Computed values

(111)-oriented TiN with one NH on every N site of the next growth layer, surface N atom (bonded to 2 Ti; accepting an H bond from O; level with the adsorbate-free surface's top heavy atom) beside reacted O3 (split into HO2 (with H from the slab, on Ti) and O (on Ti)), surface coverage 1.08 nm⁻² by r2SCAN+rVV10 (remark: an idealized termination; other products may be lower) → shortest N–Ti bond 1.80 Å, largest bonded N–Ti distance 1.81 Å, H···A hydrogen-bond length (accepted from O) 1.67 Å